Computed values

[PBE] Y2Cu9Co3As7 in P-6: unit-cell parameter a = 9.692 angstrom, c-axis lattice parameter = 3.852 angstrom
[PBEsol] GeSiO4 in I41md, +0.75% uniaxial strain along [001]: unit-cell parameter a = 6.081 angstrom, c-axis lattice parameter = 5.618 angstrom, density = 5.267 g/cm3, ⟨dNN⟩ = 1.796 angstrom, min. O–1NN distance = 1.773 angstrom, maximum first-shell bond length around oxygen = 1.889 angstrom
[PBE] SiO2 in Pna21, -1.5% uniaxial strain along [001]: unit-cell parameter a = 5.148 angstrom, b lattice parameter = 7.126 angstrom, c-axis lattice parameter = 5.020 angstrom, density = 2.167 g/cm3, ⟨dNN⟩ = 1.625 angstrom, min. O–1NN distance = 1.625 angstrom [experiment: unstrained SiO2 (phase not stated): density 2.6 g/cm³ (298 K)]
[PBE+D3(BJ)] monoclinic CuGaCl4 in C2/m, no. 12: unit-cell parameter a = 11.72 angstrom, b lattice parameter = 3.556 angstrom, c-axis lattice parameter = 6.197 angstrom, density = 3.607 g/cm3, ⟨dNN⟩ = 2.395 angstrom, cell angle beta (conventional cell) = 101.3 °
[PBE] tetragonal CdMgZn2Se4 in P-42m, no. 111, +2.4% biaxial strain in the (110) plane: unit-cell parameter a = 5.910 angstrom, c-axis lattice parameter = 6.111 angstrom, density = 4.542 g/cm3, ⟨dNN⟩ = 2.553 angstrom, min. Cd–1NN distance = 2.681 angstrom, maximum first-shell bond length around cadmium = 2.698 angstrom
[PBE] rhombohedral Al2O3 in R3m, no. 160, -1.5% uniaxial strain along [11-20]: unit-cell parameter a = 3.043 angstrom, c-axis lattice parameter = 17.53 angstrom, density = 3.658 g/cm3, ⟨dNN⟩ = 1.875 angstrom, min. O–1NN distance = 1.746 angstrom, maximum first-shell bond length around oxygen = 2.033 angstrom [experiment: unstrained Al2O3 (α, R-3c): density 3.97 g/cm³ (theoretical density)]
[PBE+D3(BJ)] trigonal ScBP2 in P-3m1, no. 164, +0.75% uniaxial strain along [0001]: unit-cell parameter a = 3.214 angstrom, c-axis lattice parameter = 12.44 angstrom, density = 3.515 g/cm3, ⟨dNN⟩ = 2.167 angstrom, min. Sc–1NN distance = 2.591 angstrom, maximum first-shell bond length around scandium = 2.745 angstrom
[PBEsol] orthorhombic ordered TlCl0.5I0.5 in Amm2, no. 38, -3% uniaxial strain along [100]: unit-cell parameter a = 4.756 angstrom, b lattice parameter = 4.603 angstrom, c-axis lattice parameter = 12.32 angstrom, density = 7.035 g/cm3, ⟨dNN⟩ = 3.076 angstrom, min. Cl–1NN distance = 2.919 angstrom
[PBE] layered perovskite K2NiF4 (remark: not the ground state): unit-cell parameter a = 4.085 angstrom, c-axis lattice parameter = 13.21 angstrom, density = 3.208 g/cm3, ⟨dNN⟩ = 2.213 angstrom [experiment: a = 4.006, c = 13.076 Å (tetragonal, X-ray powder diffraction)]
[r2SCAN] YSc2In2N5 in Imm2: unit-cell parameter a = 3.285 angstrom, b lattice parameter = 4.681 angstrom, c-axis lattice parameter = 16.34 angstrom, density = 6.323 g/cm3, ⟨dNN⟩ = 2.286 angstrom, min. Sc–1NN distance = 2.262 angstrom
[PBE] Pb6SeS5 in C2/m, +0.75% biaxial strain in the (010) plane: unit-cell parameter a = 7.457 angstrom, b lattice parameter = 12.75 angstrom, c-axis lattice parameter = 7.458 angstrom, density = 7.364 g/cm3, ⟨dNN⟩ = 3.004 angstrom, min. S–1NN distance = 2.990 angstrom
[PBE] GeCrTe3, 2D sheet: unit-cell parameter a = 6.905 angstrom, ⟨dNN⟩ = 2.615 angstrom, height difference Δz between the highest and lowest atoms = 3.449 angstrom, min. Ge–1NN distance = 2.414 angstrom, maximum first-shell bond length around germanium = 2.629 angstrom